With HISS, we obtain for Ta₂CN(110) in Cmc2₁ (12.4 Å film) a computed energy band gap of 0.00 eV.

Calculations on BaSiTe₃(100) in P1̄ (11.3 Å film) with DFT-r2SCAN yield an average nearest-neighbor distance of 2.699 Å, a slab thickness between the outermost nuclei of 9.121 Å and a minimum atomic pair distance r_min of 2.465 Å.

With DFT-PBEsol, we obtain for Mn₈Ga₃Ge in Amm2 an enthalpy of formation of 0.03 eV/atom.

Calculations on the (11-20) surface of Mg2Zn3S4Te in R3m (5.9 Å film) with r2SCAN+rVV10 yield an E_vac − E_VBM of 5.98 eV.